First-principles data

r²SCAN predicts that sulfur interstitial migration in orthorhombic zirconium disilicide (No. 63) (highest transition state on the 3D diffusion pathway, S neighbors Si ×2 and Zr ×4, host Si moved off-lattice, with S dislodging one Si and taking its place in the equilibrium geometry) has a d_min(S-Si) of 2.10 Å, a d_min(S-Zr) of 2.58 Å, a S–vacancy distance (vacancy on the nearest ideal Si site) of 1.02 Å and a sulfur hopping distance of 2.66 Å.